Calculated properties

With RPBE//rev-vdW-DF2, we obtain for the elementary step CH₂CH* + * → CH₂C* + H* on Ru(101̄5) an activation barrier from the adsorbed reactant of 0.07 eV.
Calculations on the reaction CH3CHCH2* → CH3CHCH* + H* on Mo(321) with RPBE//rev-vdW-DF2 yield an activation barrier from the adsorbed reactant of 0.76 eV and an energy of the transition state relative to the gas-phase reactant of -0.09 eV.
Calculations on CO_ad → C_ad + O_ad on Al/Rh-terminated RhAl(110) with optB88-vdW//rev-vdW-DF2 (remark: the same calculation in rev-vdW-DF2 missed its lab check) yield an activation barrier from the adsorbed reactant of 2.67 eV and an energy of the transition state relative to the gas-phase reactant of 0.86 eV.
With RPBE//rev-vdW-DF2, we obtain for the reaction Al(C2H5)* → Al* + C2H5* on Al-terminated γ-TiAl(110) an activation barrier from the adsorbed reactant of 1.31 eV.
Calculations on dissociation of adsorbed NHNH into 2 adsorbed NH on Ir(211) with r²SCAN+rVV10//rev-vdW-DF2 (remark: the same calculation in rev-vdW-DF2 missed its lab check) yield an activation barrier from the adsorbed reactant of 0.97 eV and an energy of the transition state relative to the gas-phase reactant of -2.32 eV.
Calculations on the reaction Mo(NH)* → Mo* + NH* on Mo/N-terminated β-Mo2N(001) with optB88-vdW//rev-vdW-DF2 (remark: the same calculation in rev-vdW-DF2 missed its lab check; the program warned about an electronic state; the saddle has no imaginary mode on a rigid slab; the barrier may be too low, as DFT didn't follow the whole path) yield an activation barrier from the adsorbed reactant of 0.88 eV.
With rev-vdW-DF2, we obtain for the reaction Co(iPr-amd)* → Co(CH3CH(CH2)NC(CH3)NCH(CH3)CH3)* + H* on Al/Co-terminated CoAl(110) (iPr-amd: N,N'-diisopropylacetamidinate) (remark: this method missed its lab check; the program warned about an electronic state) an activation barrier from the adsorbed reactant of 0.82 eV.
Calculations on the elementary step BHF* + * → BF* + H* on Rh(211) with RPBE//rev-vdW-DF2 (remark: the saddle is mainly another motion than the bond's breaking) yield an activation barrier from the adsorbed reactant of 0.00 eV.
Calculations on the elementary step HN(CH₃)₂* + * → N(CH₃)₂* + H* on W(110) with rev-vdW-DF2 (remark: this method missed its lab check) yield an activation barrier from the adsorbed reactant of 0.81 eV and an energy of the transition state relative to the gas-phase reactant of -0.60 eV.
With rev-vdW-DF2, we obtain for the reaction HMe-amd* → Me-amd* + H* on Al/Ir-terminated IrAl(110) (HMe-amd: N,N'-dimethylacetamidine, Me-amd: N,N'-dimethylacetamidinate) (remark: this method missed its lab check) an activation barrier from the adsorbed reactant of 0.44 eV and an energy of the transition state relative to the gas-phase reactant of -1.23 eV.
Calculations on the reaction Ti(N(CH3)2)2(Cp)* → Ti(N(CH3)2)2* + (Cp)* on Al-terminated Al3Ti(110) with r²SCAN+rVV10//rev-vdW-DF2 (remark: the same calculation in rev-vdW-DF2 missed its lab check; may include the slab's own magnetism; the saddle has no imaginary mode on a rigid slab; a much lower path may exist; DFT didn't follow the whole path) yield an activation barrier from the adsorbed reactant of 1.88 eV.
With r²SCAN+rVV10//rev-vdW-DF2, we obtain for Al(CH₃)₂(a) → Al(CH₃)(a) + CH₃(a), θ-CuAl₂(001), Al termination (remark: the same calculation in rev-vdW-DF2 missed its lab check) an activation barrier from the adsorbed reactant of 0.15 eV.
Calculations on the reaction Mo(N(CH3)2)4* → Mo(CH3NCH2)(N(CH3)2)3* + H* on Si-terminated tetragonal MoSi2(112) with RPBE//rev-vdW-DF2 (remark: the reactant is unbound in this method, so this means little) yield an activation barrier from the adsorbed reactant of 1.28 eV.
With rev-vdW-DF2, we obtain for the reaction CF3C(O)2CHC(O)CF(O)O* → CF3C(O)2CHC(O)CFO* + O* on Cu(111) (remark: this method missed its lab check) an activation barrier from the adsorbed reactant of 0.16 eV.
With RPBE//rev-vdW-DF2, we obtain for bond cleavage in Ta(NH)Br₄* yielding Ta(NH)Br₃* + Br* on ε-TaN(101̄1) terminated by N atoms an activation barrier from the adsorbed reactant of 0.02 eV.
With r²SCAN+rVV10//rev-vdW-DF2, we obtain for the reaction TaH3(Cp)* → TaH2(Cp)* + H* on Si-terminated TaSi2(10-12) (remark: the same calculation in rev-vdW-DF2 missed its lab check; the surface itself rearranges) an activation barrier from the adsorbed reactant of 0.37 eV.
With RPBE//rev-vdW-DF2, we obtain for the reaction Hf(N(CH3)2)2(NH2)* → Hf(N(CH3)2)(NH2)* + N(CH3)2* on Hf/N-terminated HfN(100) (remark: the program warned about an electronic state) an activation barrier from the adsorbed reactant of 0.75 eV.
Calculations on the reaction Ni(Me-amd)* → Ni* + Me-amd* on Ni/Si-terminated NiSi(111) (Me-amd: N,N'-dimethylacetamidinate) with RPBE//rev-vdW-DF2 yield an activation barrier from the adsorbed reactant of 0.72 eV.
Calculations on the reaction C2H5* → CH3* + CH2* on Si-terminated C49-TiSi2(021) (axes a < c < b) with optB88-vdW//rev-vdW-DF2 (remark: the same calculation in rev-vdW-DF2 missed its lab check) yield an activation barrier from the adsorbed reactant of 2.12 eV.
Calculations on the reaction Ni(tmeda)* → Ni(CH3N(CH3)CH2CHN(CH3)CH3)* + H* on Si-terminated NiSi2(111) (tmeda: tetramethylethylenediamine) with rev-vdW-DF2 (remark: this method missed its lab check) yield an activation barrier from the adsorbed reactant of 1.40 eV.
With rev-vdW-DF2, we obtain for the reaction Al(C2H5)2(EtCp)* → Al(C2H5)(EtCp)* + C2H5* on Al-terminated RuAl(100) (remark: this method missed its lab check) an activation barrier from the adsorbed reactant of 0.75 eV and an energy of the transition state relative to the gas-phase reactant of -1.03 eV.
Calculations on the surface reaction CNH₂_ads → NH₂_ads + C_ads at the Si-terminated (101̄2) surface of NbSi₂ with r²SCAN+rVV10//rev-vdW-DF2 (remark: the same calculation in rev-vdW-DF2 missed its lab check; the surface itself rearranges) yield an activation barrier from the adsorbed reactant of 1.18 eV.
With rev-vdW-DF2, we obtain for the reaction PO* → O* + P* on Al/Ni-terminated NiAl(110) (remark: this method missed its lab check) an activation barrier from the adsorbed reactant of 0.19 eV.
Calculations on CH₃CH(a) → CH₃(a) + CH(a), CoSi(100), Co/Si termination with RPBE//rev-vdW-DF2 yield an activation barrier from the adsorbed reactant of 1.24 eV.